Calculated properties

Compound, Space group, Theory, Remark, ΔH_mix relative to SrCa2PbTe4 (P2/m) and SrCa2PbSe4 (P2/m) [meV per atom]
SrCa2PbTe3Se, Pm, DFT-HSE06, doubtful: it includes the strain energy of another functional's geometry, 20.02